Calculated properties

* Fe2Al3Si3 [P21/c], neutral Si vacancy, site 4e at 0.18 0.62 0.65, Si-rich: r2SCAN unrelaxed formation energy 1.71 eV, change of net moment 0.0 μB